Simulation summary

compound & space group & case & method & remark & result \\
\hline
ordered Cd$_{0.5}$Hg$_{0.25}$Zn$_{0.25}$Se & P3m1, no. 156 & - & rMS-RPBEl & - & hole mass (harmonic mean over directions) 0.120 m_e \\
CsKAl2Pb2 & P4mm & - & HSE06 & - & formation energy -0.11 eV/atom \\
MgRuO4F & C2/m & - & PBEsol & - & net magnetic moment 0.14 μB/atom \\
KGaSSe & C2/m, no. 12 & - & rVV10 & doubtful & hole mass (harmonic mean over directions) 0.475 m_e \\
ScPd$_4$InGa$_2$ & P4/mmm, no. 123 & - & PBEsol & - & formation energy -0.70 eV/atom \\
Ag2ZrCl6 & R-3 & +2% biaxial strain in the (0001) plane & HSE06+D3(BJ) & - & calculated smallest direct gap 4.244 eV; energy relative to the unstrained cell 2.447 meV/atom; mean in-plane stress, positive in tension 0.801 GPa \\
CaGaAlSe$_2$S$_2$ & P2$_1$, no. 4 & - & r2SCAN & - & lattice constant a 6.971 Å; lattice constant b 7.647 Å; lattice constant c 6.976 Å; density 3.473 g/cm³; mean distance to the nearest neighbour 2.378 Å; β of the conventional cell 112.7 ° \\
ordered Na$_{0.5}$Li$_{0.5}$BeBi & P$\bar{3}$m1, no. 164 & - & PBEsol & - & hole mass (harmonic mean over directions) 0.145 m_e; shear modulus (Hill average) 14.25 GPa; Young's modulus (Hill average) 37.52 GPa; elastic constant C11 102.2 GPa; elastic constant C12 22.44 GPa \\
RhAl & R$\bar{3}$m, no. 166 & - & LAK & - & density of states within about 0.4 eV of the Fermi level 0.304 states/eV per atom \\
NbW$_3$Ru$_2$C$_3$ & P3m1, no. 156 & - & WC & - & calculated band gap 0.00 eV \\
MgP$_3$ & R$\bar{3}$m, no. 166 & - & r2SCAN & - & formation energy -0.22 eV/atom \\
ZrPdAg & P4/nmm, no. 129 & - & PBEsol & - & phonon-limited resistivity at 300 K 23.1 μΩ cm \\